{"compound": "clean ruthenium (0001) surface", "system": "reaction Ru(tmm)(CO)3 → C7H5O3Ru* + H* (by C-H scission; Ru(tmm)(CO)3 = tricarbonyl(trimethylenemethane)ruthenium) at a full inhibitor layer of 1-hexyne (bound by BuCCH → C6H9* + ½ H2; 6.3 per nm²), less one molecule per cell,, lateral cell area: 1.57 nm²", "method": "r²SCAN+rVV10", "remark": "not checked against measurements", "TS energy relative to separated reactants [eV]": 1.99, "E_a from the adsorbed state [eV]": 2.42, "shift of the transition-state energy by the inhibitor, inhibited less uninhibited surface, each at its best site [eV]": 5.62, "adsorbed-product state energy with respect to the isolated reactants [eV]": 1.73}
{"compound": "SiOCH model surface of methylated a-SiO2 (2.8 Si-CH3/nm², 1.4 OH/nm²)", "system": "reaction O-[C3H9Si]* + AlEt3 → O-AlEt2* + [C3H9Si]Et (AlEt3 = triethylaluminium) at a full inhibitor layer of (dimethylamino)trimethylsilane (bound by SiMe3(NMe2) + H* → SiC3H9* + C2H7N; 0.7 per nm²), lateral cell area: 1.45 nm²", "method": "ωB97M-V//r²SCAN+rVV10", "remark": "not checked against measurements; one patch of a glass that a learned potential made; the slab may have a lower form", "TS energy relative to separated reactants [eV]": 0.71, "E_a from the adsorbed state [eV]": 1.61, "adsorbed-product state energy with respect to the isolated reactants [eV]": -1.10, "reaction energy from the separated reactants to the separated products [eV]": -0.67}
{"compound": "amorphous HfO2 film surface with an areal OH density of 6.7/nm²", "system": "reaction Ru(tmm)(CO)3 → Ru(tmm)(CO)2* + CO (Ru(tmm)(CO)3 = tricarbonyl(trimethylenemethane)ruthenium) at a full inhibitor layer of bis(dimethylamino)dimethylsilane (bound by SiMe2(NMe2)2 + H* → SiC4H12N* + C2H7N; 1.7 per nm²), lateral cell area: 1.19 nm²", "method": "r²SCAN+rVV10", "remark": "not checked against measurements; one patch of a glass that a learned potential made", "TS energy relative to separated reactants [eV]": 1.48, "E_a from the adsorbed state [eV]": 2.02, "shift of the transition-state energy by the inhibitor, inhibited less uninhibited surface, each at its best site [eV]": 0.77, "adsorbed-product state energy with respect to the isolated reactants [eV]": 1.36, "reaction energy from the separated reactants to the separated products [eV]": 1.53}
{"compound": "a-Si3N4 with an areal density of 4.3 per nm² for NH2 and 4.3 per nm² for NH", "system": "reaction N-H* + MoCp2H2 → N-MoH2(C5H5)* + CpH (MoCp2H2 = bis(cyclopentadienyl)dihydridomolybdenum) at a full inhibitor layer of acetylacetone (enol) (bound by Hacac + NH2* → C5H7O2* + NH3; 3.4 per nm²), lateral cell area: 1.16 nm²", "method": "r²SCAN+rVV10", "remark": "not checked against measurements; a structure isn't fully relaxed; from a constrained structure, not a true saddle; its edge-sharing tetrahedra may be unusually reactive; one patch of a glass that a learned potential made; the slab has a lower form", "TS energy relative to separated reactants [eV]": 7.19, "E_a from the adsorbed state [eV]": 7.87, "shift of the transition-state energy by the inhibitor, inhibited less uninhibited surface, each at its best site [eV]": 5.79}
{"compound": "amorphous Al2O3 film surface with an areal OH density of 7.2/nm²", "system": "reaction O-H* + WCl5 → O-WCl4* + HCl at a full inhibitor layer of acetic acid (bound by AcOH + OH* → C2H3O2* + H2O; 5.4 per nm²), less one molecule per cell,, lateral cell area: 1.11 nm²", "method": "rev-vdW-DF2//r²SCAN+rVV10", "remark": "not checked against measurements; from a constrained structure, not a true saddle; one patch of a glass that a learned potential made; the reference layer relaxed to a lower form; the slab has a lower form", "TS energy relative to separated reactants [eV]": 1.66, "E_a from the adsorbed state [eV]": 3.08, "shift of the transition-state energy by the inhibitor, inhibited less uninhibited surface, each at its best site [eV]": 2.87}
{"compound": "bare W(110)", "system": "reaction Ru(tmm)(CO)3 → C7H5O3Ru* + H* (by C-H scission; Ru(tmm)(CO)3 = tricarbonyl(trimethylenemethane)ruthenium) at a full inhibitor layer of butanethiol (bound by BuSH → C4H9* + S* + ½ H2; 2.7 per nm²), less one molecule per cell,, 1.48 nm² cell", "method": "r²SCAN+rVV10", "remark": "not checked against measurements; a lower path may exist; other bonds change too; the inhibitors move aside, over an unknown barrier; the top may be a constrained point on the way into the layer", "TS energy relative to separated reactants [eV]": -0.94, "shift of the transition-state energy by the inhibitor, inhibited less uninhibited surface, each at its best site [eV]": 4.84}